First-principles data

| Compound | Case | Theory | Remark | Result |
|---|---|---|---|---|
| H-terminated Si(111) (one H per surface Si atom) | reaction Si-H* + SiH2(NEt2)2 → Si-SiH2(NEt2)* + HNEt2 (ligand exchange on a hydrogen-ended surface), simulation cell of area 1.15 nm² | RPBE//r²SCAN+rVV10 | not checked against measurements | activation barrier (from the adsorbed state) 1.06 eV; transition-state energy (relative to the separated reactants) 1.58 eV; reverse barrier (from the adsorbed products) 0.68 eV; overall barrier (largest rise from any state to a later one, desorption included) 1.58 eV |
| Cl/Si(001)-(2×1), Cl-covered everywhere but the reaction site | reaction H* + H* → H2(g) (recombinative desorption) at the two atoms of one dimer (Si-H and Ge-H), surface supercell of 2.36 nm² | r²SCAN+rVV10 | this method missed its lab check on barriers; a higher saddle may lie on the way; other bonds change too; the surface rearranged as it relaxed | activation barrier 2.25 eV; reverse barrier (from the adsorbed products) 0.46 eV |